According to DFT-PBE, KLiBi2O6 in R32 (using the KLiNb2O6 cell parameters) has a computed direct gap E_g,dir of 0.380 eV.

At the GW (G0W0@PBE) level, Si3Ge2Sn in P3m1 (+1% biaxial strain in the (0001) plane) shows a computed direct gap E_g,dir of 0.508 eV.

According to DFT-PBE, Ag2CO3 in C2/m has a computed direct gap E_g,dir of 0.524 eV.

According to HSE06@PBE, ordered Si0.5Ge2.5N4 in Pm (under biaxial strain of +3% in the (001) plane, other dimensions fixed) has a computed direct gap E_g,dir of 3.356 eV.

At the PBEsol+U level, Cu2CdSnO4 in C2/m (under biaxial strain of +2% in the (001) plane, other dimensions fixed) shows a computed direct gap E_g,dir of 0.675 eV.

According to HSE06@PBE, Ge2SiN4 in I-42d (-3% uniaxial strain along [100]) has a computed direct gap E_g,dir of 3.988 eV.

At the DFT (LDA) level, ordered W0.25Mo0.75Se2 in Imm2 shows a computed direct gap E_g,dir of 1.235 eV.

At the GLLB-SC level, In3GaP2As2 in Amm2 (external pressure of 1 GPa) shows a computed direct gap E_g,dir of 0.723 eV.

According to HSE06@PBE, Cs4As3Cl3 in Cm ((001) biaxial strain, ε = +2%) has a computed direct gap E_g,dir of 1.023 eV.

At the PBE0 level, B2AlP2As in P3m1 (+1.2% axial strain in the [0001] direction) shows a computed direct gap E_g,dir of 3.092 eV.

According to PBE0@PBE, BeHgS2 in R3m has a computed direct gap E_g,dir of 2.473 eV.

According to DFT-PBEsol, Zn2GeSiN4 in Pc has a computed direct gap E_g,dir of 2.605 eV.

At the HSE03 level, SrTiO2Se in Pmm2 shows a computed direct gap E_g,dir of 2.069 eV.

According to DFT (LDA), AlB5N6 in Amm2 has a computed direct gap E_g,dir of 2.808 eV.

At the DFT-r2SCAN level, ordered AlP0.75Sb0.25 in Cm (+2.4% shear deformation between [010] and [001]) shows a computed direct gap E_g,dir of 1.025 eV.

According to revTPSS, InGaAlP3 in P3m1 has a computed direct gap E_g,dir of 1.204 eV.